compound, system, method, remark, result
"step Al(N,N'-dimethylacetamidinate)(CH₃)* → Al(CH₃)* + N,N'-dimethylacetamidinate* on Al-terminated Ni₂Al₃(10-11)", "Me-amd: N,N'-dimethylacetamidinate", harmonic transition-state theory on optB88-vdW//rev-vdW-DF2, the same calculation in rev-vdW-DF2 missed its lab check on barriers, "log10 of the forward rate coefficient in s⁻¹ at 200 °C 4.6; log10 of the forward rate coefficient in s⁻¹ at 300 °C 6.3; log10 of the forward rate coefficient in s⁻¹ at 400 °C 7.4; log10 of the reverse rate constant in s⁻¹ at 300 °C, per site at unit coverages 5.3"
the reaction Ni(CH2CHCH2)(Cp)* → Ni(CH2CHCH2)* + (Cp)* on Ni/Si-terminated NiSi(010) (axes b < a < c), -, harmonic transition-state theory on optB88-vdW//rev-vdW-DF2, the same calculation in rev-vdW-DF2 missed its lab check on barriers, "log10 of the forward rate coefficient in s⁻¹ at 200 °C 10.9; log10 of the reverse rate constant in s⁻¹ at 300 °C, per site at unit coverages -3.0"
elementary step Ru(CH₃C(O)CHC(CH₂)O)* ⟶ Ru* + CH₃C(O)CHC(CH₂)O* on Al/Ru-terminated RuAl(110), -, harmonic transition-state theory on rev-vdW-DF2, this method missed its lab check on barriers; the saddle has no imaginary mode on a rigid slab, "log10 of the forward rate coefficient in s⁻¹ at 200 °C 5.6; log10 of the forward rate coefficient in s⁻¹ at 300 °C 6.9; log10 of the forward rate coefficient in s⁻¹ at 400 °C 7.9; log10 of the reverse rate constant in s⁻¹ at 300 °C, per site at unit coverages 9.3"
reaction Cu(P(CH3)3)(acac)* → Cu(P(CH3)3)* + acac* on Al/Cu-terminated θ-CuAl2(101), acac: acetylacetonate, harmonic transition-state theory on rev-vdW-DF2, "this method missed its lab check on barriers; no saddle, as the path falls straight to the products", "log10 of the forward rate coefficient in s⁻¹ at 200 °C 11.8; log10 of the forward rate coefficient in s⁻¹ at 300 °C 11.8; log10 of the forward rate coefficient in s⁻¹ at 400 °C 11.8; log10 of the reverse rate constant in s⁻¹ at 300 °C, per site at unit coverages 2.0; log₁₀ of the surface reaction probability per collision from the gas phase at 300 °C 0.0"
surface reaction HCN(a) → CN(a) + H(a) on Ir(111) at a pre-existing CN coverage of 6.8 nm⁻², surface cell area 1.03 nm², harmonic transition-state theory on rev-vdW-DF2, "this method missed its lab check on clean surfaces' barriers; the barrier may be too high, as the path starts above the reactants' lowest state; the layer rearranges into a higher form than its reference, and a lower one may exist; the search may have missed a lower arrangement of the layer", "log10 of the forward rate coefficient in s⁻¹ at 200 °C -5.7; log10 of the forward rate coefficient in s⁻¹ at 300 °C -2.3; log10 of the forward rate coefficient in s⁻¹ at 400 °C 0.0; log10 of the reactive sticking coefficient at 300 °C, neglecting site blocking by the layer -6.6"
the reaction C2H5* → CH3* + CH2* on Mo/Si-terminated tetragonal MoSi2(110), -, harmonic transition-state theory on optB88-vdW//rev-vdW-DF2, the same calculation in rev-vdW-DF2 missed its lab check on barriers, "log10 of the forward rate coefficient in s⁻¹ at 200 °C -2.5; log10 of the forward rate coefficient in s⁻¹ at 300 °C 0.3; log10 of the forward rate coefficient in s⁻¹ at 400 °C 2.2; log10 of the reverse rate constant in s⁻¹ at 300 °C, per site at unit coverages 0.3"
Ni(CH₂CHCH₂)₂* → Ni(CH₂CHCH₂)(CH₂CCH₂)* + H* over Si-terminated NiSi₂(111) in the presence of 2.6 N(CH₃)₂ per nm², surface cell area 1.15 nm², harmonic transition-state theory on RPBE//rev-vdW-DF2, "the barrier may be too low, as DFT didn't follow the whole path; may be too fast, as any rise to the separated fragments isn't counted; the reactant is unbound in this method, so this means little", log10 of the forward rate coefficient in s⁻¹ at 200 °C -0.3; log10 of the forward rate coefficient in s⁻¹ at 300 °C 2.3; log10 of the forward rate coefficient in s⁻¹ at 400 °C 4.0
the reaction CH3N(CH2)CHCH(O)N(CH3)CH3* → CH3N(CH)CHCH(O)N(CH3)CH3* + H* on Co(0001), -, harmonic transition-state theory on RPBE//rev-vdW-DF2, -, "log10 of the forward rate coefficient in s⁻¹ at 200 °C 9.4; log10 of the forward rate coefficient in s⁻¹ at 300 °C 10.1; log10 of the forward rate coefficient in s⁻¹ at 400 °C 10.5; log10 of the reverse rate constant in s⁻¹ at 300 °C, per site at unit coverages 7.5"
reaction Ru(hfac)2(CO)2* → Ru(CF3C(O)CC(CF3)O)(hfac)(CO)2* + H* on Ru(0001) precovered with 5.0 O per nm², "1.59 nm² cell, hfac: hexafluoroacetylacetonate", harmonic transition-state theory on optB88-vdW//rev-vdW-DF2, "the same calculation in rev-vdW-DF2 missed its lab check on clean surfaces' barriers; the barrier may be too high, as the path starts above the reactants' lowest state; may be too fast, as any rise to the separated fragments isn't counted", log10 of the forward rate coefficient in s⁻¹ at 200 °C -1.1; log10 of the forward rate coefficient in s⁻¹ at 300 °C 1.3; log10 of the forward rate coefficient in s⁻¹ at 400 °C 2.9
the reaction cyclo[CH(O)CHCH2CH2CHCH]* → chd* + O* on Rh(100), "chd: 1,3-cyclohexadiene", harmonic transition-state theory on rev-vdW-DF2, this method missed its lab check on barriers, "log10 of the forward rate coefficient in s⁻¹ at 200 °C 4.7; log10 of the forward rate coefficient in s⁻¹ at 300 °C 6.2; log10 of the forward rate coefficient in s⁻¹ at 400 °C 7.3; log10 of the reverse rate constant in s⁻¹ at 300 °C, per site at unit coverages -0.9"
reaction Ni(CH2CHCH2)(Cp)* → Ni(CH2CHCH)(Cp)* + H* on Al/Ni-terminated NiAl(110) precovered with 22.4 Ni per nm², surface cell area 0.94 nm², harmonic transition-state theory on rev-vdW-DF2, "this method missed its lab check on clean surfaces' barriers; the surface itself rearranges; the program warned about an electronic state; an adsorbate's ring lies on the surface, and has nearly left its metal; an adsorbed state may be short-lived; the layer rearranges into a higher form than its reference, and a lower one may exist; only an estimate, as no saddle converged; may be too fast, as any rise to the separated fragments isn't counted", log10 of the forward rate coefficient in s⁻¹ at 200 °C 8.3; log10 of the forward rate coefficient in s⁻¹ at 300 °C 9.1; log10 of the forward rate coefficient in s⁻¹ at 400 °C 9.6
reaction MoCp2Cl2* + O* → Mo(cyclo[CCHCHCHCH])CpCl2* + OH* on Mo(110) precovered with 9.1 O per nm², surface cell area 1.75 nm², harmonic transition-state theory on r²SCAN+rVV10//rev-vdW-DF2, "the same calculation in rev-vdW-DF2 missed its lab check on clean surfaces' barriers; the barrier may be far too high, as the path may not begin at the reactant's lowest pose; may be too fast, as any rise to the separated fragments isn't counted", "200 °C forward rate constant per site at unit coverages, log10(k/s⁻¹) -1.8; 300 °C forward rate constant per site at unit coverages, log10(k/s⁻¹) 0.8; 400 °C forward rate constant per site at unit coverages, log10(k/s⁻¹) 2.7"
CH₃C(CH₂)O(a) → CH₂C(CH₂)O(a) + H(a) on the Pt(111) facet, -, harmonic transition-state theory on optB88-vdW//rev-vdW-DF2, the same calculation in rev-vdW-DF2 missed its lab check on barriers, "log10 of the forward rate coefficient in s⁻¹ at 200 °C 4.5; log10 of the forward rate coefficient in s⁻¹ at 300 °C 5.9; log10 of the forward rate coefficient in s⁻¹ at 400 °C 6.8; log10 of the reverse rate constant in s⁻¹ at 300 °C, per site at unit coverages 4.8"
elementary step Al(CH₃O)(CH₃)* → Al(CH₃)* + CH₃O* on the Al-terminated D0₂₃-ZrAl₃(110) slab, -, harmonic transition-state theory on optB88-vdW//rev-vdW-DF2, the same calculation in rev-vdW-DF2 missed its lab check on barriers, "log10 of the forward rate coefficient in s⁻¹ at 200 °C 5.7; log10 of the forward rate coefficient in s⁻¹ at 300 °C 6.8; log10 of the forward rate coefficient in s⁻¹ at 400 °C 7.6; log10 of the reverse rate constant in s⁻¹ at 300 °C, per site at unit coverages 8.4"
the reaction Hf(NH2)(Cp)* → Hf(Cp)* + NH2* on Hf/N-terminated HfN(100), -, harmonic transition-state theory on optB88-vdW//rev-vdW-DF2, the same calculation in rev-vdW-DF2 missed its lab check on barriers, "log10 of the forward rate coefficient in s⁻¹ at 200 °C -2.3; log10 of the forward rate coefficient in s⁻¹ at 300 °C 0.3; log10 of the forward rate coefficient in s⁻¹ at 400 °C 2.2; log10 of the reverse rate constant in s⁻¹ at 300 °C, per site at unit coverages 10.7"
SiHCl₃(ads) → SiCl₃(ads) + H(ads) over Si-precovered (14.4 per nm²) Ru/Si-terminated RuSi(110) of the CsCl type, surface cell area 0.97 nm², harmonic transition-state theory on optB88-vdW//rev-vdW-DF2, the same calculation in rev-vdW-DF2 missed its lab check on clean surfaces' barriers, log10 of the forward rate coefficient in s⁻¹ at 200 °C 4.2; log10 of the forward rate coefficient in s⁻¹ at 300 °C 5.5; log10 of the forward rate coefficient in s⁻¹ at 400 °C 6.5; log₁₀ of the surface reaction probability per collision from the gas phase at 300 °C -6.2
reaction Co(iPr-dad)2* → Co(iPr-dad)* + iPr-dad* on Co/Si-terminated CoSi(100) precovered with 5.1 Cl per nm², "1.56 nm² cell, iPr-dad: 1,4-diisopropyl-1,4-diazabutadiene", harmonic transition-state theory on r²SCAN+rVV10//rev-vdW-DF2, "the same calculation in rev-vdW-DF2 missed its lab check on clean surfaces' barriers; the energy of spin polarization is rev-vdW-DF2's; the barrier may be far too high, as the path may not begin at the reactant's lowest pose; the surface itself rearranges; the layer rearranges into a higher form than its reference, and a lower one may exist; a lower path may have been missed; DFT didn't follow the whole path; the slab's lower magnetic state isn't used; may be too fast, as any rise to the separated fragments isn't counted; may be off by tenths of an eV, from the treatment of spin", log10 of the forward rate coefficient in s⁻¹ at 200 °C -15.4; log10 of the forward rate coefficient in s⁻¹ at 300 °C -10.6; log10 of the forward rate coefficient in s⁻¹ at 400 °C -7.2
Co(CH₂CHCH₂)(CO)₃(a) → Co(CH₂CHCH₂)(CO)₂(a) + CO(a) on Si-terminated CoSi₂(111) with 5.4 adsorbed CH₃ per nm², surface cell area 1.49 nm², harmonic transition-state theory on rev-vdW-DF2, "this method missed its lab check on clean surfaces' barriers; the surface itself rearranges; only an estimate, as no saddle converged; may be too fast, as any rise to the separated fragments isn't counted", log10 of the forward rate coefficient in s⁻¹ at 200 °C 2.1; log10 of the forward rate coefficient in s⁻¹ at 300 °C 4.0; log10 of the forward rate coefficient in s⁻¹ at 400 °C 5.4
the reaction SiH3N(CH3)2* → SiH2N(CH3)2* + H* on Si-terminated C54-TiSi2(111) precovered with 5.9 I per nm², 1.36 nm² cell, harmonic transition-state theory on rev-vdW-DF2, "this method missed its lab check on clean surfaces' barriers; an adsorbed state may be short-lived; the layer has a lower arrangement that the search missed; the saddle has no imaginary mode on a rigid slab; the surface itself rearranges; may be too fast, as any rise to the separated fragments isn't counted", log10 of the forward rate coefficient in s⁻¹ at 200 °C 2.1; log10 of the forward rate coefficient in s⁻¹ at 300 °C 3.4; log10 of the forward rate coefficient in s⁻¹ at 400 °C 4.3
reaction SiHBr* → SiBr* + H* on Si-terminated ZrSi₂(021) (axes c < a < b), -, harmonic transition-state theory on optB88-vdW//rev-vdW-DF2, the same calculation in rev-vdW-DF2 missed its lab check on barriers, "log10 of the forward rate coefficient in s⁻¹ at 200 °C 9.9; log10 of the forward rate coefficient in s⁻¹ at 300 °C 10.4; log10 of the forward rate coefficient in s⁻¹ at 400 °C 10.8; log10 of the reverse rate constant in s⁻¹ at 300 °C, per site at unit coverages 5.6"
"elementary step Si₃H₈* → SiH₃SiH₂SiH₂* + H* on the Si-precovered (7.6 per nm²) Si-terminated IrSi(011) surface, axes b < a < c", surface cell area 1.57 nm², harmonic transition-state theory on RPBE//rev-vdW-DF2, "the reactant is unbound in this method, so this means little", log10 of the forward rate coefficient in s⁻¹ at 200 °C 8.2; log10 of the forward rate coefficient in s⁻¹ at 300 °C 8.9; log10 of the forward rate coefficient in s⁻¹ at 400 °C 9.3
elementary step SiH₄(ads) + F(ads) → SiH₃(ads) + HF(ads) on the Si-terminated (110) surface of Mo₅Si₃, -, harmonic transition-state theory on optB88-vdW//rev-vdW-DF2, "the same calculation in rev-vdW-DF2 missed its lab check on barriers; only an estimate, as no saddle converged", "200 °C forward rate constant per site at unit coverages, log10(k/s⁻¹) -1.8; 300 °C forward rate constant per site at unit coverages, log10(k/s⁻¹) 0.8; 400 °C forward rate constant per site at unit coverages, log10(k/s⁻¹) 2.6; log10 of the reverse rate constant in s⁻¹ at 300 °C, per site at unit coverages 6.1"
reaction Al(N(CH3)2)Cl2* → AlCl2* + N(CH3)2* on Al/Cu-terminated η2-CuAl(001) (axes b < c < a), -, harmonic transition-state theory on r²SCAN+rVV10//rev-vdW-DF2, the same calculation in rev-vdW-DF2 missed its lab check on barriers, "log10 of the forward rate coefficient in s⁻¹ at 200 °C -0.3; log10 of the forward rate coefficient in s⁻¹ at 300 °C 2.2; log10 of the forward rate coefficient in s⁻¹ at 400 °C 3.9; log10 of the reverse rate constant in s⁻¹ at 300 °C, per site at unit coverages 9.1; log₁₀ of the surface reaction probability per collision from the gas phase at 300 °C 0.0"
SiH₂I₂* → SiHI₂* + H* on Si-terminated PtSi(011) (b < a < c) with 6.3 I nm⁻² preadsorbed, surface cell area 1.58 nm², harmonic transition-state theory on optB88-vdW//rev-vdW-DF2, the same calculation in rev-vdW-DF2 missed its lab check on clean surfaces' barriers; the surface itself rearranges, "log10 of the forward rate coefficient in s⁻¹ at 200 °C -8.5; log10 of the forward rate coefficient in s⁻¹ at 300 °C -4.8; log10 of the forward rate coefficient in s⁻¹ at 400 °C -2.2; log10 of the reverse rate constant in s⁻¹ at 300 °C, per site at unit coverages 3.2"